Computed values

Q: What does DFT-PBEsol give for the band of the antisymmetric W-F stretch of F bonded to W (mixed with the motion of the slab's own bonds; the higher in wavenumber of 2 such; 2 modes per cell) at the reacting site after the step O-SiMe3* + WF6 → O-WF5* + SiMe3F (earlier: SiMe3(NMe2) binds at O-H and loses NMe2 as HNMe2) on α-cristobalite SiO2(101) with 4.9 single silanols per nm² (1.6 nm² cell) (remark: such values missed their lab check in r2SCAN+rVV10; the product may have lower forms; less sure, as it couples to atoms that were held)?
A: The intensity-weighted band centre (harmonic) is 672 cm⁻¹.